Simulation summary

* Ba5Nd8Mn4O21 (I4/m, #87): r2SCAN+U first moment of the normalized barium partial phonon density of states 87 cm⁻¹, first moment of the normalized neodymium partial phonon density of states 152 cm⁻¹, first moment of the normalized manganese partial phonon density of states 216 cm⁻¹, first moment of the normalized oxygen partial phonon density of states 339 cm⁻¹
* CaAg2P4O12 (P4/nbm): r2SCAN first moment of the normalized silver partial phonon density of states 84 cm⁻¹, first moment of the normalized calcium partial phonon density of states 183 cm⁻¹, first moment of the normalized phosphorus partial phonon density of states 627 cm⁻¹, first moment of the normalized oxygen partial phonon density of states 518 cm⁻¹
* Ca2LaRuO6 (Pc): r2SCAN first moment of the normalized calcium partial phonon density of states 226 cm⁻¹, first moment of the normalized lanthanum partial phonon density of states 124 cm⁻¹, first moment of the normalized ruthenium partial phonon density of states 263 cm⁻¹, first moment of the normalized oxygen partial phonon density of states 393 cm⁻¹
* C2H10As2N2O4 (C2/c, #15): r2SCAN+rVV10 first moment of the normalized carbon partial phonon density of states 821 cm⁻¹, first moment of the normalized hydrogen partial phonon density of states 1723 cm⁻¹, first moment of the normalized arsenic partial phonon density of states 226 cm⁻¹, first moment of the normalized oxygen partial phonon density of states 404 cm⁻¹, first moment of the normalized nitrogen partial phonon density of states 716 cm⁻¹
* Na2MnTiS4 (P2/m, #10): r2SCAN mean phonon frequency 192 cm⁻¹, Debye characteristic temperature from the first moment of the phonon spectrum 369 K, largest phonon band gap 0 cm⁻¹, zero-point energy (ZPE) 35.7 meV per atom, cV(298 K) 0.666 J/g·K
* Bi8Se7 (P-3m1, #164): r2SCAN+rVV10 mean phonon frequency 93 cm⁻¹, Debye characteristic temperature from the first moment of the phonon spectrum 179 K, largest phonon band gap 0 cm⁻¹, zero-point energy (ZPE) 17.3 meV per atom, cV(298 K) 0.165 J/g·K
* triclinic Ca2P2O7·2H2O: r2SCAN first moment of the normalized calcium partial phonon density of states 213 cm⁻¹, first moment of the normalized hydrogen partial phonon density of states 1710 cm⁻¹, first moment of the normalized phosphorus partial phonon density of states 641 cm⁻¹, first moment of the normalized oxygen partial phonon density of states 482 cm⁻¹
* In2Ga4O9 (P-3c1, #165): r2SCAN first moment of the normalized indium partial phonon density of states 182 cm⁻¹, first moment of the normalized gallium partial phonon density of states 227 cm⁻¹, first moment of the normalized oxygen partial phonon density of states 462 cm⁻¹
* CuBO2 (I-42d, #122): r2SCAN first moment of the normalized copper partial phonon density of states 123 cm⁻¹, first moment of the normalized boron partial phonon density of states 766 cm⁻¹, first moment of the normalized oxygen partial phonon density of states 550 cm⁻¹
* Mg3TeSe2 (Cc, #9): r2SCAN+rVV10 first moment of the normalized magnesium partial phonon density of states 242 cm⁻¹, first moment of the normalized tellurium partial phonon density of states 97 cm⁻¹, first moment of the normalized selenium partial phonon density of states 133 cm⁻¹
* BiMg2MnO6 (R3, #146): r2SCAN+U mean phonon frequency 358 cm⁻¹, Debye characteristic temperature from the first moment of the phonon spectrum 686 K, largest phonon band gap 40 cm⁻¹, zero-point energy (ZPE) 66.5 meV per atom, cV(298 K) 0.470 J/g·K
* Rb2Pt3S4 (Fmmm): r2SCAN+rVV10 first moment of the normalized rubidium partial phonon density of states 67 cm⁻¹, first moment of the normalized platinum partial phonon density of states 113 cm⁻¹, first moment of the normalized sulfur partial phonon density of states 275 cm⁻¹
* SrCaTeSe (R3m, #160): r2SCAN+rVV10 first moment of the normalized strontium partial phonon density of states 115 cm⁻¹, first moment of the normalized calcium partial phonon density of states 162 cm⁻¹, first moment of the normalized tellurium partial phonon density of states 97 cm⁻¹, first moment of the normalized selenium partial phonon density of states 119 cm⁻¹
* Tl2Mn(H2P2O7)2·2H2O (P-1, #2): r2SCAN+U first moment of the normalized thallium partial phonon density of states 39 cm⁻¹, first moment of the normalized manganese partial phonon density of states 187 cm⁻¹, first moment of the normalized hydrogen partial phonon density of states 1617 cm⁻¹, first moment of the normalized phosphorus partial phonon density of states 628 cm⁻¹, first moment of the normalized oxygen partial phonon density of states 488 cm⁻¹
* SrAu2Ga2 (P4/nmm, #129): r2SCAN first moment of the normalized strontium partial phonon density of states 103 cm⁻¹, first moment of the normalized gold partial phonon density of states 72 cm⁻¹, first moment of the normalized gallium partial phonon density of states 141 cm⁻¹
* orthorhombic LaScO3 (Pnma): r2SCAN first moment of the normalized lanthanum partial phonon density of states 128 cm⁻¹, first moment of the normalized scandium partial phonon density of states 300 cm⁻¹, first moment of the normalized oxygen partial phonon density of states 376 cm⁻¹
* MgZnSeS (P3m1, #156): r2SCAN first moment of the normalized magnesium partial phonon density of states 273 cm⁻¹, first moment of the normalized zinc partial phonon density of states 133 cm⁻¹, first moment of the normalized selenium partial phonon density of states 149 cm⁻¹, first moment of the normalized sulfur partial phonon density of states 240 cm⁻¹
* NbIrSn (F-43m): r2SCAN first moment of the normalized niobium partial phonon density of states 197 cm⁻¹, first moment of the normalized iridium partial phonon density of states 141 cm⁻¹, first moment of the normalized tin partial phonon density of states 161 cm⁻¹
* SrMgGe (Pnma, #62): r2SCAN first moment of the normalized strontium partial phonon density of states 107 cm⁻¹, first moment of the normalized magnesium partial phonon density of states 208 cm⁻¹, first moment of the normalized germanium partial phonon density of states 128 cm⁻¹
* Cu2CdSiTe2S2 (C2): r2SCAN first moment of the normalized copper partial phonon density of states 112 cm⁻¹, first moment of the normalized cadmium partial phonon density of states 94 cm⁻¹, first moment of the normalized silicon partial phonon density of states 340 cm⁻¹, first moment of the normalized tellurium partial phonon density of states 118 cm⁻¹, first moment of the normalized sulfur partial phonon density of states 261 cm⁻¹
* double perovskite barium magnesium tungstate (Fm-3m, #225): r2SCAN first moment of the normalized barium partial phonon density of states 113 cm⁻¹, first moment of the normalized magnesium partial phonon density of states 299 cm⁻¹, first moment of the normalized tungsten partial phonon density of states 197 cm⁻¹, first moment of the normalized oxygen partial phonon density of states 417 cm⁻¹
* cadmium oxide (Fm-3m, #225): r2SCAN mean phonon frequency 228 cm⁻¹, Debye characteristic temperature from the first moment of the phonon spectrum 438 K, largest phonon band gap 10 cm⁻¹, zero-point energy (ZPE) 42.5 meV per atom, cV(298 K) 0.345 J/g·K; vs experimental value: Debye temperature 450 K
* Ca5Si3 (I4/mcm, #140): r2SCAN first moment of the normalized calcium partial phonon density of states 157 cm⁻¹, first moment of the normalized silicon partial phonon density of states 212 cm⁻¹
* ThPo2Br2 (C2/m, #12): r2SCAN+rVV10 first moment of the normalized thorium partial phonon density of states 92 cm⁻¹, first moment of the normalized polonium partial phonon density of states 71 cm⁻¹, first moment of the normalized bromine partial phonon density of states 105 cm⁻¹
* Sr4Te3Se (P2/c, #13): r2SCAN+rVV10 first moment of the normalized strontium partial phonon density of states 108 cm⁻¹, first moment of the normalized tellurium partial phonon density of states 93 cm⁻¹, first moment of the normalized selenium partial phonon density of states 110 cm⁻¹
* In2AsP (P-4m2): r2SCAN+rVV10 first moment of the normalized indium partial phonon density of states 121 cm⁻¹, first moment of the normalized arsenic partial phonon density of states 178 cm⁻¹, first moment of the normalized phosphorus partial phonon density of states 285 cm⁻¹
* TiTaO4 (I4_1md, #109): r2SCAN+U first moment of the normalized titanium partial phonon density of states 275 cm⁻¹, first moment of the normalized tantalum partial phonon density of states 164 cm⁻¹, first moment of the normalized oxygen partial phonon density of states 446 cm⁻¹
* MnV4Se8 (F-43m, #216): r2SCAN first moment of the normalized manganese partial phonon density of states 185 cm⁻¹, first moment of the normalized vanadium partial phonon density of states 219 cm⁻¹, first moment of the normalized selenium partial phonon density of states 152 cm⁻¹
* Ba2Ca2BiPO (I4mm, #107): r2SCAN+rVV10 first moment of the normalized barium partial phonon density of states 82 cm⁻¹, first moment of the normalized calcium partial phonon density of states 185 cm⁻¹, first moment of the normalized bismuth partial phonon density of states 77 cm⁻¹, first moment of the normalized phosphorus partial phonon density of states 177 cm⁻¹, first moment of the normalized oxygen partial phonon density of states 300 cm⁻¹
* BaNi2Si2 (Cmcm): r2SCAN first moment of the normalized barium partial phonon density of states 81 cm⁻¹, first moment of the normalized nickel partial phonon density of states 195 cm⁻¹, first moment of the normalized silicon partial phonon density of states 302 cm⁻¹
* Cs2ZnH4 (Pnma, #62): r2SCAN first moment of the normalized cesium partial phonon density of states 54 cm⁻¹, first moment of the normalized zinc partial phonon density of states 124 cm⁻¹, first moment of the normalized hydrogen partial phonon density of states 854 cm⁻¹
* Ba2AlH7 (C2/c): r2SCAN first moment of the normalized barium partial phonon density of states 88 cm⁻¹, first moment of the normalized aluminum partial phonon density of states 299 cm⁻¹, first moment of the normalized hydrogen partial phonon density of states 940 cm⁻¹